Computed values

Crystal & Case & Method & Remark & log10 of the ZPE-corrected reverse rate constant in s⁻¹ at 125 °C & log10 of the ZPE-corrected reverse rate constant in s⁻¹ at 400 °C \\
\hline
SiO2 on Si0.75Ge0.25(110) with the in-plane lattice parameter of the Si0.75Ge0.25 fixed to that of Si & Si dangling bond (backed by three Si, a centre of the Pb family) near the interface, 0.9 Å into the Si0.75Ge0.25 from interface 1, total charge 0, reaction: Si• + H2S → Si-SH + H & r²SCAN+rVV10 + transition-state theory with a kT/h prefactor & one path at one site in one model; the bonds that change differ from those named; the released atom ends up bonded, not free; the products have a lower arrangement; not checked against measurements & 7.8 & 10.1 \\
SiO2 on (001) silicon & Si dangling bond (backed by three Si, a centre of the Pb family) near the interface, 0.9 Å into the Si from interface 1, total charge 0, reaction: Si• + H2 → Si-H + H & HISS + transition-state theory with a kT/h prefactor & one path at one site in one model; the released atom ends up bonded, not free; the products have a lower arrangement; the same calculation in HSE06 missed its lab check & 7.4 & 9.9 \\
an O vacancy near the interface of La-doped HfO2/SiO2 on Si(001) & 4.8 Å into the amorphous HfO2 from interface 2, the first interface of SiO2 with HfO2, total charge 0, reaction: the O vacancy + H2 → 2 H on its cations & r²SCAN+rVV10 + transition-state theory with a kT/h prefactor & one path at one site in one model; not checked against measurements & -15.2 & -3.5 \\
a Si dangling bond (backed by three Si) near the interface of HfO2 on Si(001) & 0.6 Å into the Si from interface 1, the upper (001) face of Si against HfO2, total charge 0, reaction: Si• + HCl → Si-Cl + H & r²SCAN + transition-state theory with a kT/h prefactor & one path at one site in one model; the bonds that change differ from those named; the released atom ends up bonded, not free; more than one step, with one saddle converged; not checked against measurements & -3.4 & 3.5 \\
undercoordinated In with one dangling bond, two bonds to P and one to O near the interface of HfO2-capped, In-terminated InP(001) & 0.9 Å into the InP from interface 2, the lower cation-terminated (001) face of InP against HfO2, total charge +1, reaction: In-H → bare In + H in a nearby bond & r²SCAN + transition-state theory with a kT/h prefactor & one path at one site in one model; more than one step, with one saddle converged; the products have a lower arrangement; not checked against measurements & 8.8 & 10.7 \\
an N vacancy near the interface of SiO2 on GaN(1-100) & 1.7 Å into the GaN from interface 1, total charge +1, reaction: the N vacancy + H2 → 2 H on its cations & HISS + transition-state theory with a kT/h prefactor & one path at one site in one model; may include a change elsewhere in the stack; not checked against measurements & -10.0 & -0.4 \\
V_O near the SiO2/relaxed Si0.25Ge0.75(001) interface & 1.4 Å into the amorphous SiO2 from interface 1, total charge 0, reaction: Si-Si + H2 → Si-H + H-Si & r²SCAN+rVV10 + transition-state theory with a kT/h prefactor & one path at one site in one model; the products have a lower arrangement; not checked against measurements & -8.7 & 0.3 \\
V_O defect in the vicinity of the interface between a-Al2O3 and the (001) surface of SnO & 1.7 Å into the amorphous Al2O3 from interface 1, total charge +1, reaction: H in the O vacancy → the vacancy + H on a nearby anion & r²SCAN+rVV10 + transition-state theory with a kT/h prefactor & one path at one site in one model; the products have a lower arrangement; not checked against measurements & 10.1 & 11.5 \\
O vacancy near the HfO2/SiO2/Si0.5Ge0.5(001) interface (Si0.5Ge0.5 strained to Si) & 0.3 Å into the Si0.5Ge0.5 from interface 1, the upper (001) face of Si0.5Ge0.5 against SiO2, total charge +1, reaction: Si-H-Si → Si-Si + H on a nearby anion & r²SCAN + transition-state theory with a kT/h prefactor & one path at one site in one model; the products have a lower arrangement; not checked against measurements & -1.7 & 4.5 \\
ordinary bond between two As atoms in the near-interface region of Al2O3 on (001)-oriented, As-terminated GaAs & 1.5 Å into the GaAs from interface 2, the lower As-terminated (001) face of GaAs against Al2O3, total charge +1, reaction: among the atoms of As-H-As, a step that breaks As-H, As-As and O-Al and forms As-As, As-Al and O-H & HSE06 + transition-state theory with a kT/h prefactor & one path at one site in one model; a more direct path may be much lower; an end point may not be fully relaxed; more than one step, with one saddle converged; the products have a lower arrangement; not checked against measurements & 8.3 & 10.4 \\
C3≡Si• dangling bond near the SiO2/4H-SiC(11-20) interface & 0.8 Å into the 4H-SiC from interface 1, total charge 0, reaction: Si-H + H′2 → Si-H′ + HH′ & r²SCAN+rVV10 + transition-state theory with a kT/h prefactor & one path at one site in one model; an end point may not be fully relaxed; the path dips below its end; the products have a lower arrangement; the same calculation in HSE06 missed its lab check & -19.0 & -5.7 \\